{"formula": "chalcopyrite LiAlTe₂", "xc": "r2SCAN+rVV10", "pressure derivative of the average refractive index (dn/dP) [10⁻³ per GPa]": 14.48, "highest photoelastic stress coefficient [per TPa]": 40.78, "maximum M2 (longitudinal acoustic mode) [10⁻¹⁵ s³/kg]": 11.6, "Brillouin figure (n⁷p²/ρv)_max [10⁻⁹ m² s/kg]": 297.2}
{"formula": "Ga₂S₃", "sg": "R3̄m, #166", "xc": "HSE06 hybrid DFT", "computed E_gap [eV]": 1.01, "experiment": "Ga2S3 (Cc): band gap = 3.2 eV"}
{"formula": "hexagonal Y₂O₂S", "xc": "r2SCAN, averaged at 300 K", "average effective mass of holes [m₀]": 1.14}
{"formula": "Mn₃PtH", "sg": "P4̄m2, #115", "xc": "r2SCAN meta-GGA", "degree of current spin polarization (negative when minority-spin dominated) [%]": 0.0, "min. plasma freq. over all directions [eV]": 2.88, "ωp (maximum over directions) [eV]": 3.73, "ρλ [10⁻¹⁶ Ω m²]": 14.8, "ρλ along the best axis [10⁻¹⁶ Ω m²]": 12.6, "ρλ along the worst axis [10⁻¹⁶ Ω m²]": 22.8}
{"formula": "MgPd₂Sn", "sg": "P4/mmm, #123", "xc": "r2SCAN meta-GGA", "atomic volume [Å3/atom]": 17.0}
{"formula": "Ti2CH2", "sg": "P-3m1", "xc": "r2SCAN meta-GGA", "enthalpy of formation [eV atom⁻¹]": -0.84}
{"formula": "CdAlSbTe", "sg": "R3m, #160", "xc": "DD-r2SCANH with spin-orbit coupling", "Eg^dir − Eg (DD-r2SCANH) [eV]": 0.00}
{"formula": "LiZn4P3", "sg": "R3m", "xc": "LAK", "atomic volume [Å3/atom]": 18.0}